Computed values

SiMe3F adsorbed on α-cristobalite SiO2(101) with 2.4 OSiMe3 and 2.4 OH per nm² (coverage 0.61 per nm², intact) was studied in rev-vdW-DF2//r2SCAN+rVV10 (remark: not checked against measurements; distant slab atoms move, so it may depend on the cell's size; one of several forms of this termination), where its adsorption energy E_ads (negative = exothermic) equals -0.38 eV.

Within RPBE-D3//r2SCAN+rVV10, SiMe3(NMe2) adsorbed on Si(100)-(2×1), with one NH2 and one H on each dimer, and every NH2 on the same side of the row (not dissociated, surface concentration 0.85E14 cm-2) (remark: not checked against measurements) is found to have an adsorption energy E_ads (negative = exothermic) of -0.52 eV.

Within optB88-vdW//rev-vdW-DF2, MoO3 adsorbed on Mo(321) (remark: the same calculation in rev-vdW-DF2 missed its lab check) is found to have an E_ads (negative if bound) of -7.35 eV and a formation energy relative to Mo(s), H2O(g) and H2(g) of -4.62 eV.

NH2(ads) on surface-fluorinated monoclinic-phase ZrO2(-111) with 18.0 F per 100 Å² (not dissociated, surface concentration 0.75E14 cm-2) was studied in HSE06-D3//r2SCAN+rVV10 (remark: not checked against measurements; the surface is metastable, as it has a lower form), where its adsorption energy E_ads (negative = exothermic) equals -1.06 eV.